The (110) face of orthorhombic TaPt (Cmcm) (d$_{slab}$ = 8.1 Å) was studied in GGA-PBEsol, where its surface energy σ equals 2.34 J/m2. The (100) face of monoclinic Mn$_{3}$Pd$_{7}$ (C2/m) (d$_{slab}$ = 20.3 Å) was studied in LDA (remark: not the ground state; doubtful: it includes the strain energy of another functional's geometry), where its surface energy σ equals 2.22 J/m2. The (100) face of triclinic NaPSe$_{3}$ (P-1) (d$_{slab}$ = 5.9 Å) was studied in GGA-PBEsol, where its surface energy σ equals 0.14 J/m2. Within r²SCAN, the (10-10) surface of Hf6AlAs2 (P-62m) (12.5 Å film) is found to have a surface energy σ of 1.82 J/m2.